Ir4Ni2Pd2Ge3Si5 (space group Pm) by GGA-PBEsol → average distance between Ni and its 10 nearest neighbours 2.597 Å, average distance between Pd and its 10 nearest neighbours 2.646 Å
SrMgSe2 (space group R-3m), Br substituting for Se, under -1.5% of biaxial strain in the (0001) plane ({111} on the underlying cubic axes), 25% Br by r²SCAN+D3(BJ) → calculated widest gap in the density of states around EF 1.692 eV, calculated highest occupied to lowest unoccupied eigenvalue gap 0.000 eV
GaAl3B2As6 (space group Cm), neutral Va_B defect (site 2 of 2), 36-atom cell, from the pure elements by GGA-PBE → ΔEf 1.15 eV
Pb3Se2Te (space group P2_1/m) by SevenNet-0 (machine-learned potential) → V/N 31.9 Å^3/atom
Ba4SnPbO8 (space group Cmmm) by GGA-PBE → V/N 17.6 Å^3/atom
PdNiGe (space group P4/nmm), (001) surface plane, 18.6 Å film by GGA-PBEsol → mean density of states in a window of roughly ±0.2 eV centred on EF 0.176 states/eV per atom
SnGe3 (space group P-3m1), In substituting for Ge (site 2 of 3), 1 in 24 by HSE → largest atomic spin magnetic moment 0.050 μB
TiWMo2Al12 (space group P-1) by EAM (force field) → G_VRH 24.61 GPa, Hill-averaged Young's modulus 65.36 GPa, highest phonon frequency at q = 0 for the cell used in the calculation 284.9 cm⁻¹